Calculated properties

crystal; space group; case; functional; remark; resistivity of a 5 nm wide square wire at 295 K [uOhm cm]; resistivity of a 10 nm wide square wire at 295 K [uOhm cm]; resistivity of a 20 nm wide square wire at 295 K [uOhm cm]
LuAlSi; Cmcm; (111) top surface, current along [1-10], single crystal with fully diffuse surfaces; r²SCAN + a Boltzmann size-effect model; "not checked against measurements; its bulk resistivity comes from a calculation that missed its lab check"; 85.5; 54.1; 38.4
Ni3Sn4; C2/m; (001) single crystal, transport along [010], fully diffuse surface scattering (p = 0); r²SCAN + a Boltzmann size-effect model; "not checked against measurements; its bulk resistivity comes from a calculation that missed its lab check"; 27.6; 18.2; 13.5
Pd2In; Pnma; (010) single crystal, transport along [100], fully diffuse surface scattering (p = 0); r²SCAN + a Boltzmann size-effect model; "not checked against measurements; its bulk resistivity comes from a calculation that missed its lab check"; 85.6; 54.4; 38.4